DFT results

MnPt3O8 (space group R-3m) | DFT-HSE06 | net spin moment 0.25 μ_B/atom
SnPtNi6 (space group P4/mmm) | rSCAN | net spin moment 0.34 μ_B/atom
Pd3NiAu2 (space group P4/mmm), ferromagnetic | DFT (LDA) | net spin moment 0.21 μ_B/atom
CoAl2SO8 (space group Cmmm), (001) biaxial strain, ε = -0.8% | DFT-HSE06 | net spin moment 0.08 μ_B/atom
MnFePtPd (space group Imm2) | DFT-HSE06 (remark: doubtful: it relaxed to a cell whose proportions differ from the given one's by over 8%) | net spin moment 0.00 μ_B/atom
Ru4CoAu4 (space group I4/mmm), (100) biaxial strain, ε = -1.2% | DFT-r2SCAN | net spin moment 0.56 μ_B/atom
BiFeO3 (space group R3m) | rSCAN | net spin moment 1.00 μ_B/atom [observed: BiFeO3 (perovskite): saturation moment per atom 0.01 μB (in a saturating field, 5 K, weak ferromagnetism of canted antiferromagnet, epitaxial film, SQUID magnetometry)]
ScTi4Al5 (space group P4/mmm), same cell size and shape as ScTi4In5 | MS0 | net spin moment 0.14 μ_B/atom